First-principles data

PBEsol run on Cu3Ag2Sn (Amm2, no. 38), uniaxial [100] strain of +3.6%, laterally clamped finished: electronic DOS in a window of about ±0.2 eV centered on the Fermi energy = 0.304 states/eV per atom, elastic strain energy = 8.642 meV atom⁻¹, uniaxial stress (+ tensile, − compressive) = 5.006 GPa
LDA run on VSi (P213, no. 198) finished: electronic DOS in a window of about ±0.2 eV centered on the Fermi energy = 0.498 states/eV per atom
mBEEF run on Mn4NiC2As (P-6m2, no. 187) finished: electronic DOS in a window of about ±0.2 eV centered on the Fermi energy = 0.532 states/eV per atom, spin polarization around the Fermi energy = -48.01 %, largest on-site spin moment = 2.659 μB
AM05+SOC run on Cs2KNiF6 (Fm-3m, no. 225) finished: electronic DOS in a window of about ±0.2 eV centered on the Fermi energy = 0.537 states/eV per atom, largest on-site spin moment = 0.759 μB, maximum absolute local orbital moment = 0.058 μB
LDA run on SrZrSb (I4/mmm, no. 139) finished: electronic DOS in a window of about ±0.2 eV centered on the Fermi energy = 0.851 states/eV per atom
LDA run on MoMnSe4 (C2/m, no. 12) finished: electronic DOS in a window of about ±0.2 eV centered on the Fermi energy = 0.689 states/eV per atom, spin polarization around the Fermi energy = 5.54 %, largest on-site spin moment = 2.432 μB
r²SCAN run on Y3C (R-3m, no. 166), pressure: 0.5 GPa finished: electronic DOS in a window of about ±0.2 eV centered on the Fermi energy = 1.090 states/eV per atom, mean carrier speed at the Fermi energy = 1.793 10⁵ m/s
PBEsol run on AgAu3In (C2/c, no. 15) finished: electronic DOS in a window of about ±0.2 eV centered on the Fermi energy = 0.293 states/eV per atom, polycrystalline shear modulus in the Voigt-Reuss-Hill approximation = 23.40 GPa, Hill-averaged Young's modulus = 66.41 GPa, Poisson's ratio from the Hill-averaged bulk and shear moduli = 0.419, longitudinal wave speed c_L in a polycrystal = 3.309 km s⁻¹, v_t (polycrystal) = 1.236 km s⁻¹
PBEsol run on Mn2CrPd6 (Fmmm) finished: electronic DOS in a window of about ±0.2 eV centered on the Fermi energy = 0.929 states/eV per atom, spin polarization around the Fermi energy = 38.71 %, largest on-site spin moment = 3.708 μB
r²SCAN run on TiCrP (P-62m, no. 189), (0001)-plane biaxial strain: +2.4% finished: electronic DOS in a window of about ±0.2 eV centered on the Fermi energy = 0.483 states/eV per atom, elastic strain energy = 18.92 meV atom⁻¹, mean in-plane stress σ_∥ (positive = tensile) = 9.801 GPa
LDA run on Hf4TiMo (Amm2, no. 38), pressure: 8 GPa finished: electronic DOS in a window of about ±0.2 eV centered on the Fermi energy = 1.256 states/eV per atom
r²SCAN run on Gd3S2F4 (I4/mmm, no. 139), uniaxial strain ε = +3% along [001] (remark: doubtful: the average over energy may be far from the value at the Fermi level itself, and can even change the other way) finished: electronic DOS in a window of about ±0.2 eV centered on the Fermi energy = 1.163 states/eV per atom
TM run on rhombohedral As finished: electronic DOS in a window of about ±0.2 eV centered on the Fermi energy = 0.103 states/eV per atom
PBEsol run on PrMnTiSn2 (I-4m2, no. 119) (remark: doubtful) finished: electronic DOS in a window of about ±0.2 eV centered on the Fermi energy = 1.982 states/eV per atom, spin polarization around the Fermi energy = 53.52 %, largest on-site spin moment = 2.904 μB
vdW-DF3-opt1 run on LaIrPdSb2 (P4/nmm, no. 129), uniaxial strain ε = -4.5% along [001] finished: electronic DOS in a window of about ±0.2 eV centered on the Fermi energy = 0.443 states/eV per atom
LDA run on Pt4SiGe3 (Pm), +2% biaxial strain in the (100) plane finished: electronic DOS in a window of about ±0.2 eV centered on the Fermi energy = 0.305 states/eV per atom